Computed values

* gas-phase reaction SiCl3(OMe) → SiCl3 + OMe: ωB97M-V//PBE0-D3(BJ) (remark: not checked against measurements) bond dissociation enthalpy at 298 K 488.2 kJ mol⁻¹, reaction Gibbs free energy at 298 K and 1 bar 438 kJ mol⁻¹, reaction Gibbs free energy at 500 K and 1 bar 402 kJ mol⁻¹, reaction Gibbs free energy at 700 K and 1 bar 367 kJ mol⁻¹
* gas-phase reaction Hf(MeCp)Br3 → Hf(MeCp)Br2 + Br: ωB97M(2)//PBE0-D3(BJ) (remark: not checked against measurements) bond dissociation enthalpy at 298 K 424.0 kJ mol⁻¹
* gas-phase reaction RhCp(CO)(PMe3) → RhCp(CO) + PMe3: ωB97M-V//PBE0-D3(BJ) (remark: not checked against measurements; a ground state's spin is unsure) bond dissociation enthalpy at 298 K 241.4 kJ mol⁻¹, reaction Gibbs free energy at 298 K and 1 bar 189 kJ mol⁻¹, reaction Gibbs free energy at 500 K and 1 bar 152 kJ mol⁻¹, reaction Gibbs free energy at 700 K and 1 bar 115 kJ mol⁻¹
* gas-phase reaction Ti(OH) → Ti + OH: r2SCAN-D4//PBE0-D3(BJ) (remark: not checked against measurements; a ground state's spin is unsure) bond dissociation enthalpy at 298 K 491.8 kJ mol⁻¹
* gas-phase reaction TiCp2Me2 → TiCp2Me + Me: ωB97M-V//PBE0-D3(BJ) bond dissociation enthalpy at 298 K 165.9 kJ mol⁻¹, reaction Gibbs free energy at 298 K and 1 bar 112 kJ mol⁻¹, reaction Gibbs free energy at 500 K and 1 bar 76 kJ mol⁻¹, reaction Gibbs free energy at 700 K and 1 bar 42 kJ mol⁻¹
* the gas-phase reaction Rh(thd)3 → Rh(thd)2 + thd, thd: 2,2,6,6-tetramethyl-3,5-heptanedionato: PBE0-D3(BJ) (remark: not checked against measurements) bond dissociation enthalpy at 298 K 303.0 kJ mol⁻¹, reaction entropy at a temperature of 298 K and a pressure of 1 bar 262 J/(mol K)
* gas-phase reaction Ga(NMe2)2(OiPr) → Ga(NMe2)2 + OiPr: CCSD(T)//PBE0-D3(BJ) (remark: not checked against measurements) bond dissociation enthalpy at 298 K 395.4 kJ mol⁻¹
* gas-phase reaction PCl2(NCO) → PCl2 + NCO: r2SCAN-D4//PBE0-D3(BJ) (remark: not checked against measurements) bond dissociation enthalpy at 298 K 332.7 kJ mol⁻¹
* the gas-phase reaction LaCp2(NH2) → LaCp2 + NH2: r2SCAN-D4//PBE0-D3(BJ) (remark: not checked against measurements) bond dissociation enthalpy at 298 K 373.3 kJ mol⁻¹
* gas-phase reaction B(nPr)3 → B(nPr)2 + nPr: ωB97M(2)//PBE0-D3(BJ) (remark: not checked against measurements) bond dissociation enthalpy at 298 K 419.3 kJ mol⁻¹
* gas-phase reaction Rh(iPr-amd)(chd) → Rh(chd) + iPr-amd, chd: 1,3-cyclohexadiene, iPr-amd: N,N'-diisopropylacetamidinato: ωB97M-V//PBE0-D3(BJ) (remark: not checked against measurements; unsure, as CCSD(T) disagrees; a structure keeps a stray imaginary mode) bond dissociation enthalpy at 298 K 405.9 kJ mol⁻¹, reaction Gibbs free energy at 298 K and 1 bar 342 kJ mol⁻¹, reaction Gibbs free energy at 500 K and 1 bar 295 kJ mol⁻¹, reaction Gibbs free energy at 700 K and 1 bar 249 kJ mol⁻¹
* gas-phase reaction Al(tBu)3 → Al(tBu)2 + tBu: ωB97M-V//PBE0-D3(BJ) (remark: not checked against measurements) bond dissociation enthalpy at 298 K 286.2 kJ mol⁻¹, reaction Gibbs free energy at 298 K and 1 bar 221 kJ mol⁻¹, reaction Gibbs free energy at 500 K and 1 bar 176 kJ mol⁻¹, reaction Gibbs free energy at 700 K and 1 bar 133 kJ mol⁻¹
* gas-phase reaction V(nPr)4 → V(nPr)3 + nPr: ωB97M(2)//PBE0-D3(BJ) bond dissociation enthalpy at 298 K 202.0 kJ mol⁻¹
* the gas-phase reaction AlH2Et → AlH2 + Et: PBE0-D3(BJ) (remark: not checked against measurements) bond dissociation enthalpy at 298 K 303.3 kJ mol⁻¹, reaction entropy at a temperature of 298 K and a pressure of 1 bar 164 J/(mol K)
* the gas-phase reaction SnCl4(SMe2) → SnCl4 + Me2S: ωB97M(2)//PBE0-D3(BJ) (remark: not checked against measurements) bond dissociation enthalpy at 298 K 44.6 kJ mol⁻¹
* gas-phase reaction ZrBr(NMe2)3 → ZrBr(NMe2)2 + NMe2: ωB97M-V//PBE0-D3(BJ) (remark: not checked against measurements) bond dissociation enthalpy at 298 K 378.3 kJ mol⁻¹, reaction Gibbs free energy at 298 K and 1 bar 319 kJ mol⁻¹, reaction Gibbs free energy at 500 K and 1 bar 278 kJ mol⁻¹, reaction Gibbs free energy at 700 K and 1 bar 237 kJ mol⁻¹
* gas-phase reaction WO2(NMe2)2 → WO2(NMe2) + NMe2: PBE0-D3(BJ) (remark: not checked against measurements) bond dissociation enthalpy at 298 K 359.8 kJ mol⁻¹, reaction entropy at a temperature of 298 K and a pressure of 1 bar 201 J/(mol K)
* gas-phase reaction Ti(MeCp)(NH2)3 → Ti(MeCp)(NH2)2 + NH2: CCSD(T)//PBE0-D3(BJ) (remark: not checked against measurements) bond dissociation enthalpy at 298 K 323.9 kJ mol⁻¹
* gas-phase reaction SiCl3(hfac) → SiCl3 + hfac, hfac: hexafluoroacetylacetonato: r2SCAN-D4//PBE0-D3(BJ) (remark: not checked against measurements) bond dissociation enthalpy at 298 K 379.6 kJ mol⁻¹
* gas-phase reaction VCl3(NHtBu) → VCl3 + NHtBu: PBE0-D3(BJ) (remark: not checked against measurements) bond dissociation enthalpy at 298 K 275.7 kJ mol⁻¹, reaction entropy at a temperature of 298 K and a pressure of 1 bar 188 J/(mol K)
* gas-phase reaction BiPhCl2 → BiCl2 + Ph: ωB97M(2)//PBE0-D3(BJ) (remark: not checked against measurements) bond dissociation enthalpy at 298 K 254.9 kJ mol⁻¹
* gas-phase reaction SiH3(OCH2CF3) → SiH3 + OCH2CF3: CCSD(T)//PBE0-D3(BJ) (remark: not checked against measurements) bond dissociation enthalpy at 298 K 468.1 kJ mol⁻¹
* gas-phase reaction GeCl(NMe2)3 → GeCl(NMe2)2 + NMe2: ωB97M-V//PBE0-D3(BJ) (remark: not checked against measurements) bond dissociation enthalpy at 298 K 299.3 kJ mol⁻¹, reaction Gibbs free energy at 298 K and 1 bar 239 kJ mol⁻¹, reaction Gibbs free energy at 500 K and 1 bar 198 kJ mol⁻¹, reaction Gibbs free energy at 700 K and 1 bar 157 kJ mol⁻¹
* the gas-phase reaction Mo(iBu)Cl5 → MoCl5 + iBu: ωB97M(2)//PBE0-D3(BJ) bond dissociation enthalpy at 298 K 85.6 kJ mol⁻¹